First-principles data

F-terminated amorphous HfO2 (6.7 F nm⁻²), surface Hf atom (bonded to 3 O and 3 F, and to N of the adsorbate; 2.7 Å below the adsorbate-free surface's top heavy atom) beside intact adsorbed HNMe2, coverage 0.84 per nm²
functional: r2SCAN on r2SCAN+rVV10 geometries
remark: one small patch, and a learned potential made the glass; the surface is metastable, as it has a lower form; a bond of the surface opens
ground-state partial charge on Hf from Bader analysis: 2.67 e
Bader charge of Hf with the core hole (hole charge included): 2.82 e